DFT results

## free-standing HfO2 slab (parent phase: polar orthorhombic Pca21, orientation: (011), cation layers: 8), polar axis c, at +3% biaxial strain, with 1 × (OH⁻ added on the positive face and H⁺ added on the negative face) per 39 Å² cell
HSE06 on r²SCAN+rVV10 geometries results
remark: not checked against measurements; sensitive to the arrangement of H; the k-mesh can miss a band edge
electron affinity (from the bulk band edge, polarization's positive face): 2.34 eV
electron affinity (from the bulk band edge, polarization's negative face): 0.35 eV

## formation of WH(BH2O)Cl4 from WOCl4 and BH3 via gas-phase addition
CCSD(T)//ωB97X-D3(BJ) results
remark: not checked against measurements; its basis overbinds saddles with such heavy atoms, so the barrier is probably too low
transition-state enthalpy at 298 K (relative to the separated reactants, singlet path, step 1 of 2): 9.4 kJ/mol

## C2H3O3 monoanion in an aqueous medium, singlet, protonated at alcohol O; ligand, in any protonation state: glycolate
B3LYP-D4/C-PCM with 12 explicit outer waters results
mean number of hydrogen bonds donated to the outer waters: 0.7
mean number of hydrogen bonds accepted from the outer waters: 5.7

## Al2O3-covered Al0.25Ga0.75N(0001), O atom (bonded to 4 Al at 1.85 to 1.97 Å; 2.2 Å from the defect's centre; 2.6 Å into the amorphous Al2O3 from the interface at the Ga face (0001) of Al0.25Ga0.75N) at an O vacancy (charge 0; 0.8 Å into the amorphous Al2O3 from the interface at the Ga face (0001) of Al0.25Ga0.75N) in a stack
PBEsol ΔSCF on HSE06 geometries results
remark: atoms' shifts narrowly missed their lab check; one small model of the interface; the glass has partly ordered
core-level O 1s binding-energy shift (relative to the same atom without the defect): 0.28 eV
initial-state part of the O 1s shift (relative to the same atom without the defect): 0.60 eV
final-state (screening) part of the O 1s shift (relative to the same atom without the defect): -0.32 eV

## the reaction Ru(C2H5)Cp(CO)2* → Ru(C2H5)Cp(CO)* + CO* on Ru(0001) precovered with 5.0 C2H5 per nm², 1.59 nm² cell
RPBE//rev-vdW-DF2 results
remark: the layer rearranges into a higher form than its reference, and a lower one may exist; the search may have missed a lower arrangement of the layer; it binds differently on the clean surface
energy of the transition state less that on the clean surface, both relative to the gas: 3.52 eV

## the gas-phase dissociative ionization e⁻ + GeH3(NCO) → GeH3 + NCO⁺ + 2 e⁻
r²SCAN-D4//ωB97X-D3(BJ) results
remark: not checked against measurements
thermochemical threshold energy at 0 K: 15.72 eV

## amorphous multicomponent oxide with In, Ga and Zn cations in a mole ratio of 4:1:1, O atom (neighbours In at 2.06 Å (which has 5 O), In at 2.13 Å (5 O), In at 2.21 Å (5 O), In at 2.45 Å (5 O); 2.4 Å from the defect) at an O vacancy (charge +2; the missing O was bonded to 2 In and 2 Ga; nearest metals Ga at 2.2 Å, In at 2.3 Å, In at 2.5 Å, Ga at 2.8 Å and Zn at 3.3 Å)
HSE06 on r²SCAN geometries results
remark: such values missed their lab check; a learned potential made the glass; includes a lasting rearrangement of the glass
quadrupole coupling C_Q of ¹⁷O: 3.24 MHz
field-gradient asymmetry η: 0.66

## AlV2C (#194), Co_i
RPBE on r²SCAN geometries results
remark: not checked against measurements
solution energy (against bulk Co): 2.04 eV

## reaction Ge(SiH3)(g) + e⁻ → Ge⁺(g) + SiH3(g) + 2e⁻
ωB97M-V//ωB97X-D3(BJ) results
remark: not checked against measurements
thermochemical threshold energy at 0 K: 10.02 eV

## oxygen-vacancy–hydrogen complex near the interface of an amorphous SiO2 film on amorphous InGaZnO4, 0.8 Å into the amorphous InGaZnO4 from interface 1
HSE06 results
remark: one site in one model; a lower structure may be missing; the passivant doesn't stay bonded at the defect; includes a wider rearrangement of the stack; not checked against measurements
passivation reaction energy (negative if exothermic) exchanging atoms with H2 molecules (Fermi level at mid-gap of amorphous InGaZnO4): -2.16 eV

## wurtzite Al0.67Sc0.33N(0001) film sandwiched between Ti-terminated TiN(111) electrodes under short-circuit conditions, 8 cation planes thick, ordered alloy with zigzag chains of the rarer cation, rock-salt TiN strained to fit the film, single domain, with 1/3 N added for each outermost cation at its top interface, polarized toward the top interface
spin-polarized r²SCAN+rVV10 on geometries relaxed without spin results
remark: the same calculation in HSE06 missed its lab check; the electrode is strained by up to 5.6%
electron barrier (interface that the polarization points away from): 0.67 eV
electron barrier (interface that the polarization points toward): 1.62 eV
hole barrier (interface that the polarization points away from): 2.70 eV
hole barrier (interface that the polarization points toward): 1.74 eV

## one fluorine atom incorporated on the cobalt sublattice of CoAl at 0.2 Å below the Al/Co-terminated (110) face, F relaxes off the site
rev-vdW-DF2 results
remark: this method missed its lab check on pure metals; run without spin, though it may be magnetic
substitution energy (F taken from gaseous HF minus ½ H2, Co returned to ferromagnetic solid Co): -0.81 eV
segregation energy (from the like site 4.1 Å deep, negative if this site is favored): -3.17 eV

## AlN, (V_Al + Ge_Al) complex, charge -2
r2SCAN results
remark: such values missed their lab check
initial-state N 1s binding-energy shift from the perfect crystal (one atom 1.2 Å from the defect's centre): -1.39 eV
initial-state N 1s binding-energy shift from the perfect crystal (one atom 2.1 Å from the defect's centre): -0.08 eV
initial-state N 1s binding-energy shift from the perfect crystal (mean over 2 atoms 2.6 Å from the defect's centre): -2.52 eV
initial-state N 1s binding-energy shift from the perfect crystal (mean over 2 atoms 3.0 Å from the defect's centre): 0.03 eV
initial-state N 1s binding-energy shift from the perfect crystal (one atom 3.7 Å from the defect's centre): -2.21 eV

## amorphous GaZnO_x (Ga/Zn = 1/2), O atom (bonded to 1 Ga and 3 Zn at 1.84 to 2.12 Å), defect-free, quenched sample 2
r2SCAN results
remark: such values missed their lab check; a learned potential made the glass
quadrupole coupling C_Q of ¹⁷O: -4.27 MHz
field-gradient asymmetry η: 0.32

## gas-phase reaction Te(NMe2)2 + NH3 → Te(NH2)(NMe2) + HNMe2
ωB97M(2)//PBE0-D3(BJ) results
remark: not checked against measurements
reaction enthalpy at 298 K: 12.9 kJ/mol

## wurtzite-structure AlN containing 16.7 at.% magnesium and 16.7 at.% silicon relative to total cations, (0001) film at 0% biaxial strain, one quasi-random Al32Mg8Si8N48 cell
r2SCAN results
remark: the same calculation in r2SCAN+rVV10 missed its lab check
electromechanical coupling kt²: 6.3 %

## MoO2Cl adsorbed on Mo/Si-terminated tetragonal MoSi2(110)
detailed balance with unit sticking on r²SCAN+rVV10//rev-vdW-DF2 results
remark: the same calculation in rev-vdW-DF2 missed its lab check on binding energies
log10 of the desorption rate constant in s⁻¹ (200 °C): -29.3
log10 of the desorption rate constant in s⁻¹ (300 °C): -21.0
log10 of the desorption rate constant in s⁻¹ (400 °C): -15.2

## gas-phase dissociative ionization e⁻ + Zn(OEt)2 → Zn(OEt)⁺ + OEt + 2 e⁻
B2GP-PLYP-D3(BJ)//ωB97X-D3(BJ) results
remark: not checked against measurements; a structure keeps a stray imaginary mode
thermochemical threshold energy at 0 K: 11.73 eV

## BF3/O-terminated TiN(111), O filling the next N layer, one in three O bearing H, coverage 1.08 per nm², intact
vdW-DF2 results
remark: an idealized termination
shortest bond from adsorbate B to surface O: 1.56 Å

## polar Pca2₁ Hf0.5Zr0.5O2 containing Ca on 3.12% of cation sites together with compensating O-site vacancies on 1.56% of O sites, (111) film at +2% biaxial strain, one quasi-random Zr16Hf15CaO63 cell, uniform polarization reversal with the polar and spacer layers swapping roles
r2SCAN results
remark: not checked against measurements; another path to the same state is lower
switching barrier: 49.1 meV per formula unit

## gas-phase reaction e + SnF4(NH3) → SnF3(NH3) + F⁺ + 2e
B2GP-PLYP-D3(BJ)//ωB97X-D3(BJ) results
remark: not checked against measurements
thermochemical threshold energy at 0 K: 22.12 eV

## clean m-ZrO2(-111), etch step *Zr + *OH + HCl(g) → *Zr-Cl + H2O(g) (HCl turning OH into H2O; once the site has reacted with 1 HCl), 1.33 nm² cell
transition-state theory on HSE06-D3(BJ)//r²SCAN+rVV10 results
remark: not checked against measurements; the products lie above the transition state
log10 of the rate constant of crossing the barrier in s⁻¹ (from the adsorbed state, 25 °C): 11.5
log10 of the rate constant of crossing the barrier in s⁻¹ (from the adsorbed state, 250 °C): 11.9
log10 of the rate constant of crossing the barrier in s⁻¹ (from the adsorbed state, 600 °C): 12.1

## bare Co(0001), ordered monolayer of the alcohol C8H18O (R-OH → RO* + ½ H2, R = octyl), 3.81 molecules per nm², 1 per cell
rev-vdW-DF2 results
remark: not checked against measurements; uncertain by about 0.2 μB
change in the ferromagnetic slab's spin moment on coating: 0.1 μB per molecule

## gaseous WF5(OtBu), name: (tert-butoxo)pentafluorotungsten
binary-encounter-Bethe (BEB) theory on Hartree-Fock orbitals with an ωB97M-V threshold results
remark: not checked against measurements; Hartree-Fock's electronic state may differ from DFT's
electron-impact ionization rate coefficient (Maxwellian electrons, kT = 2 eV): 8.8e-17 m³/s
electron-impact ionization rate coefficient (Maxwellian electrons, kT = 3 eV): 1.1e-15 m³/s
electron-impact ionization rate coefficient (Maxwellian electrons, kT = 5 eV): 1.1e-14 m³/s
electron-impact ionization rate coefficient (Maxwellian electrons, kT = 10 eV): 8.3e-14 m³/s